DFT results

When the (As_Ga–O_As) defect complex in ZB GaAs (charge +1, atom: O with 3 Ga at 1.99 to 2.00 Å, part of the defect) is calculated with r2SCAN, the ground-state q_Bader(O) is -1.16 e.

We ran r2SCAN ΔSCF on an O atom (neighbours Ga at 1.82 Å (which has 4 O), Zn at 2.02 Å (5 O), In at 2.14 Å (6 O); 2.63 Å from the defect) at an O vacancy holding one H (charge -1; as H on metal; the missing O was bonded to 1 In, 1 Ga and 1 Zn; nearest metals Zn at 1.9 Å, In at 2.2 Å, Ga at 2.4 Å, Ga at 3.0 Å and Ga at 3.4 Å) in amorphous phase of In-Ga-Zn-O with 2:1:1 cation stoichiometry (remark: not checked against measurements; a learned potential made the glass; metals trap two of the electrons, and in HSE06 such forms are almost never as stable as charge +1; includes a lasting rearrangement of the glass; without the cell's charged background, about 0.2 eV higher per unit of positive charge) and found that its XPS chemical shift ΔEb of the O 1s level relative to its mean in the defect-free film is -0.16 eV.

We ran HSE06 (relaxed in HSE06) on an O vacancy holding one H in amorphous Ga-Zn oxide (Ga:Zn = 1:2) (remark: a learned potential made the glass; not checked against measurements; the RPA puts such levels lower in energy; some of its traps are shallow in r2SCAN, and may ionise in a larger cell) and found that its SD of the (+1/-1) CTL over sites is 0.21 eV and its std. dev. of ε(+1/-1) across sites, each charge state taken after any hop to lower energy is 0.29 eV.

When the reaction Si-H + HF → Si-F + H2 of one molecule with one Si-H bond in hydrogenated amorphous silicon, with 10% H (modelled as H12Si108) (at one 1.49 Å bond picked for a low transition state, with the attacked Si bonded to H at 1.49, H at 1.49, Si at 2.30 and Si at 2.30 Å, and the leaving H to Si at 1.49 Å, the 2nd of 2 such, in the product) is calculated with r2SCAN+rVV10 (remark: a learned potential made the glass), the Bader charge on the attacked Si atom is 1.22 e and the atoms-in-molecules (AIM) net charge of the molecule's fluorine is -0.90 e.

When Siᵢ in hexagonal La₂O₃ (P3̄m1, #164) is calculated with DD-RSH-CAM (remark: a further charge may be stable; a lower state may be missing; this method missed its lab check), the most positive stable charge state is 4 e and the lowest stable charge state is 0.00 e.

We ran PBEsol (partly with r2SCAN force constants) + T-matrix and Boltzmann transport on W on Ge's site in zinc-blende GeSi (F-43m) (ordered model, neutral, 2 unpaired electrons, 1e20 defects/cm³, 300 K, relaxation-time approximation) (remark: the same calculation in r2SCAN missed its lab check; leaves out scattering by the defect's spin or reorientation; from a small supercell, whose images affect the defect strongly; the real, disordered material conducts heat much less well) and found that its phonon frequency at 50% thermal conductivity accumulation is 1.2 THz and its MFP below which phonons contribute 50% of the lattice thermal conductivity is 780 nm.

We ran detailed balance with unit sticking on r2SCAN+rVV10//rev-vdW-DF2 on NO(ads) on Rh(111) (remark: the same calculation in rev-vdW-DF2 missed its lab check on binding energies; the slab's lower magnetic state isn't used) and found that its log10 of the desorption rate constant in s⁻¹ at 200 °C is -12.0, its log10 of the desorption rate constant in s⁻¹ at 300 °C is -7.0 and its log10 of the desorption rate constant in s⁻¹ at 400 °C is -3.5.

We ran PBEsol on HSE06 geometries on C_Si in alpha-quartz SiO₂ (charge -1, spin 1/2, about C1 symmetry, nucleus: O with 2 Si at 1.60 to 1.61 Å, 3.78 Å from the atom with the most spin) (remark: this charge is never the stable one) and found that its isotropic hyperfine interaction with the oxygen-17 nucleus is -11.4 MHz, its ¹⁷O axial hyperfine parameter b with A∥ = a + 2b is -0.68 MHz, its electric quadrupole interaction constant eQV_zz/h of O-17 is -5.53 MHz and its spin density integrated over the atom's Voronoi cell is 0.005 electrons.

When gaseous GaMe(iPr) (name: isopropyl(methyl)gallium) is calculated with B2GP-PLYP-D3(BJ)//ωB97X-D3(BJ) (remark: not checked against measurements), the vertical ionisation energy (VIE) is 6.71 eV, the adiabatic ionization energy is 5.73 eV, the VEA is 0.60 eV, the AEA is 1.01 eV and the VDE (anion) is 1.29 eV.

When Pd_C in diamond (C) (1×10²⁰ cm⁻³ of defects in the +2 charge state, neglecting phonon-carrier scattering) is calculated with HSE06 (partly with r2SCAN force constants) + T-matrix and Boltzmann transport (remark: the same calculation in r2SCAN missed its lab check on dopants that give free carriers; from a small supercell, whose images affect the defect strongly), the suppression of the phonon thermal conductivity at 300 K is 78 % and the 300 K thermal resistivity rise due to defects is 1.3 m K/kW.

We ran PBEsol on a 4-atom Ru cluster on bare β-Si₃N₄(0001) (lowest-energy structure found, unreacted with the surface) (remark: the same calculation in r2SCAN+rVV10 missed its lab check; the surface is metastable, as it has a lower form) and found that its binding energy per atom relative to isolated adatoms (positive = bound) is 0.28 eV, its per-atom energy with the bulk metal as zero is 1.35 eV, its per-atom atomization energy of the supported cluster, to free atoms and the bare surface is 6.41 eV and its reaction energy for dissociation into adsorbed fragments of 2 and 2 atoms is 0.10 eV.

When the dissociation step *Co(CH₂CHCH₂)(CO) → *Co(CO) + *CH₂CHCH₂ on the (0001) facet of Co is calculated with harmonic transition-state theory on RPBE//rev-vdW-DF2 (remark: DFT didn't follow the whole path), the log10 of the rate constant of the forward reaction in s⁻¹ at 200 °C is 4.5, the log10 of the rate constant of the forward reaction in s⁻¹ at 300 °C is 5.8, the log10 of the rate constant of the forward reaction in s⁻¹ at 400 °C is 6.8 and the log10 of the site-normalized backward rate constant in s⁻¹ at unit coverages, 300 °C is 8.0.

When the gas-phase reaction [MoBr5]2 → 2 MoBr5 is calculated with ωB97M-V//PBE0-D3(BJ) (remark: not checked against measurements; a ground state's spin is unsure), the ΔH_diss(298 K) is 38.0 kJ/mol, the reaction Gibbs free energy at 298 K and 1 bar is -28 kJ/mol, the reaction Gibbs free energy at 500 K and 1 bar is -76 kJ/mol and the reaction Gibbs free energy at 700 K and 1 bar is -123 kJ/mol.

We ran PBE0-D3(BJ)//ωB97X-D3(BJ) on the gas-phase dissociative electron attachment e⁻ + Se(NMe2) → Se⁻ + NMe2 (remark: not checked against measurements) and found that its reaction threshold energy from thermochemistry at 0 K is 0.52 eV.

We ran LDA on a perovskite cell of 8 SrTiO₃ units with 4 of its strontium atoms replaced by barium (monoclinic Cc, single special quasirandom structure at zero stress, pseudocubic axes a ≤ b ≤ c) (remark: the same calculation in r2SCAN+rVV10 missed its lab check; the cell is polar, so this may be a frozen ferroelectric's response; omits the quantum motion that keeps real SrTiO3 non-polar) and found that its soft-mode frequency along the a axis is 73 cm-1, its frequency of the soft mode polarized along b is 73 cm-1, its c-axis soft-mode frequency is 78 cm-1, its ratio of the soft-mode dielectric strength to the ionic permittivity along a is 0.52, its fractional soft-mode contribution to ε_ion along b is 0.52 and its fraction of the c-axis ionic permittivity due to the soft mode is 0.40.

We ran r2SCAN+rVV10 on a slab model of the tetragonal ZrO₂ (001) surface (P42/nmc, free-standing, 6 cation layers) (indexed using lattice constants 3.6 × 3.6 × 5.2 Å, O-to-N exchange, 1 × (3 O out, 2 N in) per face per lateral cell of 26 Å²) (remark: not checked against measurements; it may have no barrier to the lower form; only metastable; the k-mesh can miss a band edge) and found that its electron affinity from the bulk CBM, averaged over both surfaces is 1.56 eV.